First-principles data

r²SCAN+rVV10 run on LaYbSe3 (space group Cmcm) finished: 4p orbital population per Se atom (occupied states) = 4.6, occupied Se 4p band center relative to the Fermi level = -1.91 eV